Q: What does Slack's formula on r2SCAN's elastic constants give for rutile magnesium fluoride (space group P4_2/mnm)?
A: The lattice thermal conductivity at 300 K from the Slack model is 12.6 W/(m K).
In experiments on it, the thermal conductivity is 15 W/(m K) (293 K).